When Ga₄ZnIr₃Y₂ (space group P4̄m2) is calculated with r²SCAN, the CIE L* is 78, the CIELAB a* (+ red, − green) is 7, the CIELAB yellow-blue coordinate b* is 0.00 and the colour coordinate C* (CIELAB) is 7.

We ran r²SCAN on MgGeP (space group P3̄m1) (remark: metallic, and in good metals electrons carry most of the heat) and found that its bulk modulus divided by modulus of rigidity is 1.96, its vl is 5.68 km s⁻¹, its transverse elastic wave velocity vt is 3.13 km s⁻¹, its Debye velocity is 3.49 km s⁻¹, its ΘD is 368 K and its amorphous limit of the lattice thermal conductivity is 0.83 W/mK.

We ran r²SCAN on Sr₃SF₃ (space group R3̄) and found that its CBM effective mass is 1.70 m0.

When AlGaNi₂Fe₂Ti₂ (space group P4̄m2) is calculated with r²SCAN, the volume per atom is 12.5 Å³/atom.

When Ti5NbSn2 (space group I4/mmm) is calculated with r²SCAN, the average Bader volume of Ti is 13.7 Å³, the average Bader volume of Nb is 21.6 Å³ and the average Bader volume of Sn is 26.9 Å³.

We ran r²SCAN on GaZn₄La₂Si₃ (space group P4̄m2) (remark: metallic, and in good metals electrons carry most of the heat) and found that its bulk modulus divided by modulus of rigidity is 1.72, its vl is 4.99 km s⁻¹, its transverse elastic wave velocity vt is 2.85 km s⁻¹, its Debye velocity is 3.17 km s⁻¹, its ΘD is 354 K and its amorphous limit of the lattice thermal conductivity is 0.84 W/mK.

We ran r²SCAN on PuLaLi₂F₈ (space group I4̄) and found that its Pu local moment is 4.46 Bohr magnetons.

When CoMg₂Ge₂ (space group C2/m) is calculated with r²SCAN, the second-order elastic constant C11 is 138 GPa, the second-order elastic constant C12 is 41.8 GPa, the second-order elastic constant C13 is 57.3 GPa, the second-order elastic constant C22 is 158 GPa, the second-order elastic constant C23 is 39.0 GPa and the second-order elastic constant C33 is 148 GPa.